C3H3IN2O3 in P21/m, at a pressure of 4.5 GPa
functional: r²SCAN+D3(BJ)
lowest zone-center optical phonon frequency (negative if imaginary): 58.88 1/cm